Relaxed structures from a DFT study of atomic I adsorbed on Si-terminated tetragonal MoSi2(112) precovered with 8.1 Cl per nm²

They can include metastable forms and reference structures, such as a clean host or a free molecule. Learned potentials proposed many of the starting structures, and made any amorphous part.

A slab (Cl10IMo24Si60), relaxed in rev-vdW-DF2 with the first 48 atoms held:
95
Lattice="12.8556 0 0 -3.222 9.6417 0 0 0 25" pbc="T T F"
Si 3.178 3.18 6
Si 9.606 3.18 6
Si -0.039 6.394 6
Si 6.389 6.394 6
Si 3.172 9.608 6
Si 9.6 9.608 6
Si 5.609 2.397 6.673
Si 12.036 2.397 6.673
Si 2.392 5.611 6.673
Si 8.82 5.611 6.673
Si -0.825 8.825 6.673
Si 5.603 8.825 6.673
Mo 1.581 1.583 7.321
Mo 8.009 1.583 7.321
Mo 4.793 4.797 7.321
Mo 11.22 4.797 7.321
Mo 1.576 8.011 7.321
Mo 8.004 8.011 7.321
Si 3.982 0.769 7.968
Si 10.41 0.769 7.968
Si 0.765 3.983 7.968
Si 7.193 3.983 7.968
Si 3.977 7.197 7.968
Si 10.404 7.197 7.968
Si 3.196 3.199 8.641
Si 9.624 3.199 8.641
Si -0.02 6.413 8.641
Si 6.407 6.413 8.641
Si 3.191 9.627 8.641
Si 9.619 9.627 8.641
Mo 5.597 2.385 9.289
Mo 12.024 2.385 9.289
Mo 2.38 5.599 9.289
Mo 8.808 5.599 9.289
Mo -0.836 8.813 9.289
Mo 5.591 8.813 9.289
Si 1.57 1.571 9.937
Si 7.997 1.571 9.937
Si 4.781 4.785 9.937
Si 11.209 4.785 9.937
Si 1.564 7.999 9.937
Si 7.992 7.999 9.937
Si 4 0.787 10.609
Si 10.428 0.787 10.609
Si 0.784 4.001 10.609
Si 7.212 4.001 10.609
Si 3.995 7.215 10.609
Si 10.423 7.215 10.609
Mo 3.195 3.183 11.232
Mo 9.606 3.195 11.239
Mo 3.185 9.621 11.214
Mo -0.017 6.415 11.305
Mo 6.401 6.386 11.275
Mo 9.593 9.618 11.261
Si 5.619 2.369 11.875
Si 2.396 5.607 11.883
Si 8.758 5.66 11.894
Si -0.809 8.809 11.873
Si 5.576 8.829 11.897
Si 12.002 2.372 12.064
Si 8.012 1.609 12.528
Si -1.474 4.71 12.56
Si 1.635 8.073 12.642
Si 1.586 1.607 12.679
Si 4.795 4.763 12.689
Si 8.016 7.99 12.765
Mo 4.014 0.791 13.115
Mo 3.988 7.223 13.101
Mo 10.357 0.78 13.217
Mo 7.227 3.926 13.217
Mo 0.904 4.043 13.183
Mo -2.374 7.277 13.2
Si 3.252 3.09 13.79
Si 6.273 6.669 13.83
Si 9.639 9.599 13.756
Si -0.098 6.269 13.942
Si 9.565 4.865 13.992
Si 2.917 9.312 14.391
Si 5.761 2.185 14.455
Si 9.156 2.616 14.499
Si 2.875 5.416 14.473
Si 5.428 8.982 14.53
Si -0.888 9.161 14.489
Si 11.577 1.236 15.285
Cl 6.72 5.248 15.388
Cl 9.748 6.432 15.548
I 0.105 3.28 15.795
Cl 0.249 6.659 15.994
Cl 2.442 8.886 16.391
Cl 5.426 2.502 16.494
Cl 3.186 5.205 16.534
Cl -1.094 9.559 16.527
Cl 8.881 2.562 16.591
Cl 5.641 8.478 16.554
Cl 11.656 0.361 17.145

A slab (Cl10IMo24Si60), relaxed in rev-vdW-DF2 with the first 48 atoms held:
95
Lattice="12.8556 0 0 -3.222 9.6417 0 0 0 25" pbc="T T F"
Si 3.178 3.18 6
Si 9.606 3.18 6
Si -0.039 6.394 6
Si 6.389 6.394 6
Si 3.172 9.608 6
Si 9.6 9.608 6
Si 5.609 2.397 6.673
Si 12.036 2.397 6.673
Si 2.392 5.611 6.673
Si 8.82 5.611 6.673
Si -0.825 8.825 6.673
Si 5.603 8.825 6.673
Mo 1.581 1.583 7.321
Mo 8.009 1.583 7.321
Mo 4.793 4.797 7.321
Mo 11.22 4.797 7.321
Mo 1.576 8.011 7.321
Mo 8.004 8.011 7.321
Si 3.982 0.769 7.968
Si 10.41 0.769 7.968
Si 0.765 3.983 7.968
Si 7.193 3.983 7.968
Si 3.977 7.197 7.968
Si 10.404 7.197 7.968
Si 3.196 3.199 8.641
Si 9.624 3.199 8.641
Si -0.02 6.413 8.641
Si 6.407 6.413 8.641
Si 3.191 9.627 8.641
Si 9.619 9.627 8.641
Mo 5.597 2.385 9.289
Mo 12.024 2.385 9.289
Mo 2.38 5.599 9.289
Mo 8.808 5.599 9.289
Mo -0.836 8.813 9.289
Mo 5.591 8.813 9.289
Si 1.57 1.571 9.937
Si 7.997 1.571 9.937
Si 4.781 4.785 9.937
Si 11.209 4.785 9.937
Si 1.564 7.999 9.937
Si 7.992 7.999 9.937
Si 4 0.787 10.609
Si 10.428 0.787 10.609
Si 0.784 4.001 10.609
Si 7.212 4.001 10.609
Si 3.995 7.215 10.609
Si 10.423 7.215 10.609
Mo 9.607 3.192 11.221
Mo 3.174 9.625 11.235
Mo 3.203 3.177 11.255
Mo -0.021 6.414 11.261
Mo 6.405 6.395 11.277
Mo 9.61 9.604 11.264
Si 5.591 2.373 11.918
Si 2.425 5.601 11.876
Si 8.756 5.657 11.872
Si -0.825 8.833 11.878
Si 5.586 8.831 11.891
Si 12.008 2.372 12.025
Si 8.057 1.602 12.526
Si -1.473 4.739 12.53
Si 1.593 1.602 12.61
Si 1.634 8.073 12.644
Si 4.826 4.768 12.726
Si 8.044 8.019 12.778
Mo 3.988 7.239 13.122
Mo 3.998 0.764 13.247
Mo 10.396 0.79 13.191
Mo 7.269 3.935 13.202
Mo 0.861 4.038 13.154
Mo -2.386 7.216 13.177
Si 3.169 3.276 13.831
Si 0.095 6.344 13.8
Si 6.292 6.66 13.818
Si -3.02 9.556 13.779
Si 9.573 4.877 13.961
Si 6.138 2.024 14.427
Si 2.981 9.259 14.425
Si 9.295 2.635 14.481
Si 2.632 5.609 14.523
Si -0.489 8.527 14.478
Si 5.55 8.971 14.537
Si 11.812 1.346 15.133
Cl -0.05 3.264 15.418
Cl 6.74 5.255 15.383
Cl 3.083 1.837 15.458
Cl 9.833 6.345 15.563
Cl 2.448 8.789 16.402
Cl 5.948 2.429 16.478
Cl -0.85 8.573 16.537
Cl 9.21 2.717 16.586
Cl 5.769 8.607 16.587
I 2.69 5.253 16.99
Cl 11.959 0.65 17.064

A slab (Cl10IMo24Si60), relaxed in rev-vdW-DF2 with the first 48 atoms held:
95
Lattice="12.8556 0 0 -3.222 9.6417 0 0 0 25" pbc="T T F"
Si 3.178 3.18 6
Si 9.606 3.18 6
Si -0.039 6.394 6
Si 6.389 6.394 6
Si 3.172 9.608 6
Si 9.6 9.608 6
Si 5.609 2.397 6.673
Si 12.036 2.397 6.673
Si 2.392 5.611 6.673
Si 8.82 5.611 6.673
Si -0.825 8.825 6.673
Si 5.603 8.825 6.673
Mo 1.581 1.583 7.321
Mo 8.009 1.583 7.321
Mo 4.793 4.797 7.321
Mo 11.22 4.797 7.321
Mo 1.576 8.011 7.321
Mo 8.004 8.011 7.321
Si 3.982 0.769 7.968
Si 10.41 0.769 7.968
Si 0.765 3.983 7.968
Si 7.193 3.983 7.968
Si 3.977 7.197 7.968
Si 10.404 7.197 7.968
Si 3.196 3.199 8.641
Si 9.624 3.199 8.641
Si -0.02 6.413 8.641
Si 6.407 6.413 8.641
Si 3.191 9.627 8.641
Si 9.619 9.627 8.641
Mo 5.597 2.385 9.289
Mo 12.024 2.385 9.289
Mo 2.38 5.599 9.289
Mo 8.808 5.599 9.289
Mo -0.836 8.813 9.289
Mo 5.591 8.813 9.289
Si 1.57 1.571 9.937
Si 7.997 1.571 9.937
Si 4.781 4.785 9.937
Si 11.209 4.785 9.937
Si 1.564 7.999 9.937
Si 7.992 7.999 9.937
Si 4 0.787 10.609
Si 10.428 0.787 10.609
Si 0.784 4.001 10.609
Si 7.212 4.001 10.609
Si 3.995 7.215 10.609
Si 10.423 7.215 10.609
Mo 9.608 3.19 11.222
Mo 3.175 9.624 11.234
Mo 3.204 3.177 11.253
Mo -0.023 6.416 11.26
Mo 6.404 6.394 11.281
Mo 9.609 9.606 11.264
Si 5.591 2.371 11.92
Si 2.426 5.603 11.867
Si 8.753 5.656 11.873
Si -0.827 8.835 11.878
Si 5.585 8.831 11.903
Si 12.007 2.372 12.026
Si 8.063 1.599 12.523
Si -1.475 4.74 12.529
Si 1.591 1.604 12.612
Si 1.631 8.075 12.638
Si 4.829 4.768 12.726
Si 8.043 8.019 12.772
Mo 0.862 4.046 13.148
Mo 3.984 7.236 13.12
Mo 3.995 0.766 13.249
Mo 10.401 0.791 13.202
Mo 7.27 3.924 13.201
Mo -2.389 7.217 13.176
Si 3.166 3.282 13.819
Si 0.091 6.355 13.795
Si 6.288 6.675 13.833
Si -3.026 9.555 13.777
Si 9.571 4.879 13.959
Si 6.149 2.006 14.43
Si 2.971 9.239 14.435
Si 9.297 2.638 14.485
Si 2.614 5.621 14.507
Si -0.504 8.537 14.482
Si 5.542 8.967 14.565
Si 11.838 1.373 15.129
Cl -0.038 3.3 15.409
Cl 6.729 5.226 15.366
Cl 3.1 1.868 15.467
Cl 9.814 6.35 15.559
Cl 2.359 8.75 16.385
Cl 5.981 2.394 16.487
Cl -0.896 8.589 16.533
Cl 9.236 2.737 16.59
Cl 2.603 5.342 16.578
I 5.788 8.417 16.995
Cl 12.047 0.723 17.072

A slab (Cl10IMo24Si60), relaxed in rev-vdW-DF2 with the first 48 atoms held:
95
Lattice="12.8556 0 0 -3.222 9.6417 0 0 0 25" pbc="T T F"
Si 3.178 3.18 6
Si 9.606 3.18 6
Si -0.039 6.394 6
Si 6.389 6.394 6
Si 3.172 9.608 6
Si 9.6 9.608 6
Si 5.609 2.397 6.673
Si 12.036 2.397 6.673
Si 2.392 5.611 6.673
Si 8.82 5.611 6.673
Si -0.825 8.825 6.673
Si 5.603 8.825 6.673
Mo 1.581 1.583 7.321
Mo 8.009 1.583 7.321
Mo 4.793 4.797 7.321
Mo 11.22 4.797 7.321
Mo 1.576 8.011 7.321
Mo 8.004 8.011 7.321
Si 3.982 0.769 7.968
Si 10.41 0.769 7.968
Si 0.765 3.983 7.968
Si 7.193 3.983 7.968
Si 3.977 7.197 7.968
Si 10.404 7.197 7.968
Si 3.196 3.199 8.641
Si 9.624 3.199 8.641
Si -0.02 6.413 8.641
Si 6.407 6.413 8.641
Si 3.191 9.627 8.641
Si 9.619 9.627 8.641
Mo 5.597 2.385 9.289
Mo 12.024 2.385 9.289
Mo 2.38 5.599 9.289
Mo 8.808 5.599 9.289
Mo -0.836 8.813 9.289
Mo 5.591 8.813 9.289
Si 1.57 1.571 9.937
Si 7.997 1.571 9.937
Si 4.781 4.785 9.937
Si 11.209 4.785 9.937
Si 1.564 7.999 9.937
Si 7.992 7.999 9.937
Si 4 0.787 10.609
Si 10.428 0.787 10.609
Si 0.784 4.001 10.609
Si 7.212 4.001 10.609
Si 3.995 7.215 10.609
Si 10.423 7.215 10.609
Mo 9.606 3.191 11.22
Mo 3.174 9.624 11.236
Mo 3.202 3.177 11.255
Mo -0.022 6.414 11.26
Mo 6.404 6.394 11.274
Mo 9.611 9.606 11.269
Si 5.589 2.37 11.922
Si 2.425 5.604 11.867
Si 8.754 5.659 11.869
Si -0.824 8.831 11.887
Si 5.587 8.831 11.888
Si 12.009 2.373 12.023
Si 8.059 1.599 12.525
Si -1.475 4.739 12.528
Si 1.592 1.602 12.613
Si 4.825 4.767 12.723
Si 1.633 8.075 12.651
Si 8.042 8.022 12.778
Mo 3.991 7.237 13.119
Mo 10.398 0.793 13.188
Mo 7.264 3.931 13.203
Mo 0.86 4.044 13.151
Mo -2.388 7.216 13.181
Mo 3.997 0.765 13.255
Si 3.163 3.291 13.82
Si 0.086 6.35 13.797
Si 6.296 6.644 13.813
Si -3.017 9.557 13.794
Si 9.566 4.862 13.948
Si 6.146 2.014 14.432
Si 3.006 9.258 14.422
Si 9.286 2.626 14.486
Si 2.6 5.635 14.508
Si -0.489 8.53 14.503
Si 5.587 8.947 14.532
Si 11.808 1.364 15.129
Cl -0.042 3.277 15.416
Cl 6.723 5.24 15.385
Cl 3.096 1.872 15.463
Cl 9.797 6.339 15.542
Cl 2.552 8.754 16.409
Cl 5.956 2.408 16.485
Cl 9.193 2.729 16.587
Cl 2.577 5.347 16.578
Cl 5.83 8.571 16.577
I -0.858 8.529 16.976
Cl 11.905 0.71 17.076

A slab (Cl10Mo24Si60), relaxed in rev-vdW-DF2 with the first 48 atoms held:
94
Lattice="12.8556 0 0 -3.222 9.6417 0 0 0 25" pbc="T T F"
Si 3.178 3.18 6
Si 9.606 3.18 6
Si -0.039 6.394 6
Si 6.389 6.394 6
Si 3.172 9.608 6
Si 9.6 9.608 6
Si 5.609 2.397 6.673
Si 12.036 2.397 6.673
Si 2.392 5.611 6.673
Si 8.82 5.611 6.673
Si -0.825 8.825 6.673
Si 5.603 8.825 6.673
Mo 1.581 1.583 7.321
Mo 8.009 1.583 7.321
Mo 4.793 4.797 7.321
Mo 11.22 4.797 7.321
Mo 1.576 8.011 7.321
Mo 8.004 8.011 7.321
Si 3.982 0.769 7.968
Si 10.41 0.769 7.968
Si 0.765 3.983 7.968
Si 7.193 3.983 7.968
Si 3.977 7.197 7.968
Si 10.404 7.197 7.968
Si 3.196 3.199 8.641
Si 9.624 3.199 8.641
Si -0.02 6.413 8.641
Si 6.407 6.413 8.641
Si 3.191 9.627 8.641
Si 9.619 9.627 8.641
Mo 5.597 2.385 9.289
Mo 12.024 2.385 9.289
Mo 2.38 5.599 9.289
Mo 8.808 5.599 9.289
Mo -0.836 8.813 9.289
Mo 5.591 8.813 9.289
Si 1.57 1.571 9.937
Si 7.997 1.571 9.937
Si 4.781 4.785 9.937
Si 11.209 4.785 9.937
Si 1.564 7.999 9.937
Si 7.992 7.999 9.937
Si 4 0.787 10.609
Si 10.428 0.787 10.609
Si 0.784 4.001 10.609
Si 7.212 4.001 10.609
Si 3.995 7.215 10.609
Si 10.423 7.215 10.609
Mo 3.196 3.177 11.249
Mo 9.607 3.192 11.222
Mo 3.175 9.619 11.24
Mo -0.02 6.41 11.258
Mo 6.396 6.393 11.266
Mo 9.612 9.608 11.264
Si 2.425 5.601 11.849
Si 5.593 2.372 11.915
Si 8.751 5.661 11.868
Si -0.826 8.836 11.874
Si 5.596 8.825 11.878
Si 12.009 2.37 12.011
Si 8.058 1.599 12.531
Si -1.477 4.737 12.536
Si 1.593 1.606 12.62
Si 4.832 4.751 12.721
Si 1.628 8.067 12.654
Si 8.037 8.012 12.804
Mo 4.002 7.243 13.15
Mo 10.398 0.797 13.191
Mo 7.267 3.935 13.209
Mo 0.866 4.047 13.175
Mo -2.387 7.219 13.173
Mo 3.994 0.772 13.255
Si 3.213 3.255 13.841
Si 0.064 6.364 13.79
Si 6.329 6.641 13.821
Si -3.019 9.56 13.779
Si 9.56 4.891 13.964
Si 2.574 5.625 14.33
Si 6.147 2.01 14.436
Si 2.977 9.265 14.417
Si 9.302 2.646 14.476
Si -0.505 8.543 14.479
Si 5.589 8.968 14.531
Si 11.798 1.328 15.143
Cl -0.068 3.256 15.436
Cl 6.691 5.219 15.403
Cl 3.069 1.848 15.499
Cl 9.807 6.359 15.565
Cl 2.479 8.639 16.376
Cl 5.971 2.353 16.503
Cl -0.844 8.566 16.541
Cl 9.227 2.724 16.584
Cl 5.792 8.603 16.581
Cl 11.963 0.631 17.073
